DFT results

When C₁₅H₁₃ClN₂O₂S (P1̄) is calculated with r2SCAN+rVV10, the average net Bader charge per C atom is 0.23 e, the average net Bader charge per H atom is 0.14 e, the average net Bader charge per O atom is -1.18 e, the average net Bader charge per N atom is -1.32 e, the average net Bader charge per S atom is -0.01 e and the average net Bader charge per Cl atom is -0.22 e.

We ran r2SCAN+U on NiP₂O₇ (R3̄) and found that its nearest-neighbour P–O distance is 1.53 angstrom and its nearest-neighbour Ni–O distance is 1.86 angstrom.

We ran DFT (r2SCAN) on Ga₂AuIrSr (P4/nmm) and found that its ρλ along the worst axis is 22.6 ×10⁻¹⁶ Ω m².

When SnTiSe₂ (R3̄m) is calculated with DFT (r2SCAN), the orbital-resolved DOS at EF for Ti 3d (eV⁻¹ per Ti atom) is 1.15, the orbital-resolved DOS at EF for Sn 5s (eV⁻¹ per Sn atom) is 0.067, the orbital-resolved DOS at EF for Sn 5p (eV⁻¹ per Sn atom) is 0.42 and the orbital-resolved DOS at EF for Se 4p (eV⁻¹ per Se atom) is 0.089.